First-principles data

Within r²SCAN on r²SCAN+rVV10 geometries, a surface Ru atom (bonded to O and 9 Ru, and to C and Ru of the adsorbate; 1.1 Å below the adsorbate-free surface's top heavy atom; one of 2 alike) beside the adsorbed product of the step Ru(dmbd)(CO)3 → Ru(dmbd)(CO)2* + CO* (dmbd = 2,3-dimethylbutadiene) on Ru(0001)-p(2×2)-O (θ = 1/4, hcp sites) (coverage 0.99 per nm²) (remark: the product may have lower forms) is found to have a net Bader charge of the ruthenium atom in the ground state of 0.25 e and a Bader charge on core-ionised Ru, counting the hole's positive charge of -0.07 e.